| formula | case | method | remark | Ga 1s binding energy shift in the initial-state approximation, relative to the Ga mean in the pristine film [eV] | Ga 1s binding energy shift in the initial-state approximation, relative to the same atom without the defect [eV] |
|---|---|---|---|---|---|
| amorphous InGaZnO4 (cooled at 270 K/ps) | Ga atom (bonded to 4 O; 3.96 Å from the defect) at an O vacancy (charge 0; the missing O was bonded to 1 In, 2 Ga and 1 Zn; nearest metals In at 1.2 Å, Ga at 1.7 Å, Ga at 2.3 Å, Zn at 2.6 Å and In at 3.6 Å) | r2SCAN | not checked against measurements; a learned potential made the glass; with the core hole its sign may differ | 0.26 | -0.09 |